First-principles data

Task: estimate the DFT-r2SCAN result for the V<sub>P</sub><sup>0</sup> defect in Ca<sub>2</sub>ZnAsP [Cmc2<sub>1</sub>] (P-rich).
Answer: unrelaxed formation energy 3.66 eV

Q: What does DFT-r2SCAN give for the V<sub>Sn</sub><sup>0</sup> defect in inverse spinel Zn<sub>2</sub>SnO<sub>4</sub> [Imma] (Sn-rich)?
A: The unrelaxed formation energy is 11.45 eV and the change of net moment is 2 μB.

Task: estimate the r²SCAN+rVV10 result for a neutral Si vacancy in Ta4SiTe4 [Pbam] (Si-rich).
Answer: unrelaxed formation energy 5.40 eV and change of net moment 0.0 μB

Task: estimate the DFT-r2SCAN result for the V<sub>O</sub><sup>0</sup> defect in Zn<sub>4</sub>B<sub>6</sub>O<sub>12</sub>Se [I-43m] (O-rich).
Answer: unrelaxed formation energy 7.03 eV and change of net moment 0.0 μB

Q: What does DFT-r2SCAN give for the V<sub>Ga</sub><sup>0</sup> defect in Fe<sub>3</sub>Ga<sub>4</sub> [C2/m] (site 4i at 0.27 0 0.08, Ga-rich) (remark: ends as Fe on Ga's site beside a vacancy of Fe)?
A: The unrelaxed formation energy is 1.99 eV and the change of net moment is 1.4 μB.

Q: What does r²SCAN+rVV10 give for the V<sub>Cd</sub><sup>0</sup> defect in stannite Cu<sub>2</sub>CdSiTe<sub>4</sub> (Cd-rich)?
A: The unrelaxed formation energy is 1.75 eV and the change of net moment is 0.0 μB.

Task: estimate the DFT-r2SCAN result for a neutral Na vacancy in Na4Ag2BiP [Amm2] (site 4d at 0 0.17 0, Na-rich).
Answer: unrelaxed formation energy 1.82 eV

Task: estimate the DFT-r2SCAN result for the V<sub>Zr</sub><sup>0</sup> defect in ScZr<sub>6</sub>Co<sub>2</sub> [Immm] (site 8n at 0.31 0.2 0, Zr-rich) (remark: ends as Sc on Zr's site beside a vacancy of Sc).
Answer: unrelaxed formation energy 3.13 eV and change of net moment 0.0 μB